DFT results

DFT-PBE gives InAlO₃ in R3, No. 146 a D_calc of 5.433 g/cm³, an average nearest-neighbour interatomic distance of 1.970 Å, a lattice parameter along the a axis of 5.146 Å and a c of 15.18 Å.